DFT results

When AgAl3(010) (C2/m) (7.4-Å-thick slab) is calculated with EAM (force field), the surface energy per unit area is 1.10 J/m².
When hexagonal Gd2O3(0001) (P-3m1) (11.7-Å-thick slab) is calculated with LDA+U (remark: doubtful: it includes the strain energy of another functional's geometry), the surface energy per unit area is 1.08 J/m².
We ran BLYP+D3(BJ) on ilmenite-type MgSnO3(0001) (4.8-Å-thick slab) (remark: doubtful: it includes the strain energy of another functional's geometry) and found that its surface energy per unit area is 1.55 J/m².
When ordered Mg0.5Zn0.5O(11-20) (R-3m) (4.5-Å-thick slab) is calculated with SevenNet-l3i5+D3(BJ) (machine-learned potential), the surface energy per unit area is 2.22 J/m².
When Co2ZrSi2(100) (I4/mmm) (7.4-Å-thick slab) is calculated with DFT-LDA (remark: doubtful: it includes the strain energy of another functional's geometry), the surface energy per unit area is 2.99 J/m².
When Te-I(0001) (4.0-Å-thick slab) is calculated with MACE-MPA-0 (machine-learned potential) (remark: doubtful), the surface energy per unit area is 0.32 J/m².
We ran PW91 on ordered W0.25Mo0.75(010) (Cmmm) (8.9-Å-thick slab) (remark: doubtful: it includes the strain energy of another functional's geometry) and found that its surface energy per unit area is 2.91 J/m².
We ran RPBE on ordered Cs0.5Rb0.5H(11-20) (R-3m) (10.7-Å-thick slab) (remark: doubtful: it includes the strain energy of another functional's geometry) and found that its surface energy per unit area is 0.16 J/m².